crystal  symmetry  method  remark  result
Cs2I9Pb3Rb  #164  PET-OMAD-S (machine-learned potential)  without LO-TO splitting  maximum zone-center phonon frequency (no LO-TO splitting) 125 cm^-1
AsKO4Tl2  #121  DFT (r2SCAN)  -  atomic volume 20 A^3/atom